Simulation summary

- Ti4Ga2CN (space group P-3m1): r2SCAN Ti-3d N(E_F) per eV per Ti atom 0.77, Ga-4s N(E_F) per eV per Ga atom 0.014, Ga-4p N(E_F) per eV per Ga atom 0.12, C-2p N(E_F) per eV per C atom 0.025, N-2p N(E_F) per eV per N atom 0.018